[HISS] K2NiF4-type Sr₂TiO₄, (100)-oriented surface, 7.7 Å film: electron affinity = 1.0 eV
[BEEF-vdW] trigonal In4 N1 P3 (P3m1), (11-20)-oriented surface, 10.0 Å film: electron affinity = 4.8 eV
[r2SCAN+rVV10+SOC] hexagonal Ba1 Ca1 S2 (P6₃/mmc), (11-20)-oriented surface, 4.2 Å film: electron affinity = 1.4 eV
[WC] tetragonal Cl2 F1 Rb1 (P4/mmm), (110)-oriented surface, 8.4 Å film: electron affinity = 3.8 eV
[HSE] tetragonal La2 O5 Te2 Zr2 (I4/mmm), (101)-oriented surface, 8.1 Å film: electron affinity = 1.9 eV
[HSE03] monoclinic As2 Ga3 In1 N2 (Cm), (010)-oriented surface, 3.6 Å film: electron affinity = 3.2 eV
[DFT-LDA] hexagonal Se1 Te2 (P6₃mc), 2D form, 2 layers (remark: doubtful): electron affinity = 5.5 eV
[optPBE-vdW] InGa3PAs3 (P1), (010) surface, 8.1 Å film: electron affinity = 4.0 eV
[HISS] C1 Si1, phosphorus-for-silicon substitution in a sheet, 4.17% P: electron affinity = 2.2 eV
[HSE] monoclinic Pb3 S1 Se1 Te1 (P2₁/m), (010)-oriented surface, 8.7 Å film: electron affinity = 3.4 eV
[GGA-PBEsol] orthorhombic Cu2 Hg1 Se2 Si1 Te2 (Fmm2), (110)-oriented surface, 11.8 Å film: electron affinity = 5.0 eV
[optB86b-vdW] monoclinic Bi2 O7 Ti2 (C2/m), (110)-oriented surface, 16.7 Å film: electron affinity = 3.7 eV
[DFT-LDA] tetragonal Bi2 Sn1 Zn1 (I-42d), (110)-oriented surface, 9.1 Å film: electron affinity = 4.5 eV
[GGA-PBEsol] BaMgBiH (P4/nmm), (100) surface, 9.4 Å film: electron affinity = 2.4 eV
[r²SCAN] trigonal Al1 B1 In1 P3 (P3m1), (11-20)-oriented surface, 7.4 Å film: electron affinity = 4.3 eV
[r2SCAN+SOC] rhombohedral Hf1 P2 Sr1 (R3m), (11-20)-oriented surface, 7.6 Å film: electron affinity = 3.0 eV
[r²SCAN] tetragonal Al1 Na1 Se2 (I-42d), (110)-oriented surface, 11.7 Å film: electron affinity = 2.6 eV
[DFT-LDA] cubic Ba1 K1 Sb1 (F-43m), (110)-oriented surface, 8.6 Å film: electron affinity = 2.7 eV
[r²SCAN] Mg2Cd2HgTe5 (Imm2), (100) surface, 9.2 Å film: electron affinity = 3.7 eV
[mBEEF] tetragonal Ca1 S5 Sr4 (I4/mmm), (100)-oriented surface, 8.4 Å film: electron affinity = 1.9 eV
[GGA-PBEsol] rhombohedral Hf1 N2 Zn1 (R-3m), (11-20)-oriented surface, 8.3 Å film: electron affinity = 3.0 eV
[HSE] orthorhombic Ba1 P2 Sr1 Zn1 (Cmc2₁), (010)-oriented surface, 8.3 Å film: electron affinity = 1.3 eV
[mTASK] Cs2PdS2 (Immm), (010) surface, 18.4 Å film: electron affinity = 2.1 eV
[HSE] trigonal B3 Ga1 N3 P1 (P3m1), (11-20)-oriented surface, 4.3 Å film: electron affinity = 4.2 eV